Ti4ZnInO2 (P-6m2), +2.4% biaxial strain in the (10-10) plane, other dimensions held | DFT-r2SCAN | lowest optical phonon at the zone centre (negative if imaginary): 65.03 cm⁻¹